Within rMS-RPBEl, Ag2CuAl5 (space group Cmmm) (-2.25% biaxial strain in the (010) plane) is found to have a calculated band gap of 0.00 eV.
Within r2SCANh, alpha-Mg2V2O7 is found to have a calculated band gap of 4.53 eV.
Within HSE12+SOC, monoclinic CsZn2I5 (space group C2) is found to have a calculated band gap of 4.17 eV.
rhombohedral Na2CdMnCl6 (space group R3) was studied in HSE, where its calculated band gap equals 3.99 eV.